Simulation summary

## ZrPd₆Bi in No. 123, neutral Bi-on-Zr antisite, supercell size: 32 atoms, reference: pure elements
PET-MAD-S 1.6 (machine-learned potential) results
defect formation enthalpy ΔHf: 2.56 eV

## Be₆NiZn in No. 166, Al atom occupying a Be lattice site (next to 10 Be, 1 Ni and 3 Zn), substituted fraction x = 1/24
DFT (r2SCAN) results
remark: doubtful
energy of substitution: 0.60 eV

## YSc₂Ir₃ in No. 123
PET-OMat-S (machine-learned potential) results
ΔHf: -0.93 eV atom⁻¹

## Cs₃FeBr₅ in No. 140, Se atom occupying a Br lattice site (next to 1 Fe), substituted fraction x = 1/20
DFT (PBEsol) results
energy of substitution: 1.20 eV